DFT results

## Al2ZrO5 in Pmmn
r2SCAN, quasi-harmonic to first order results
Grüneisen γ (300 K, r²SCAN): 1.36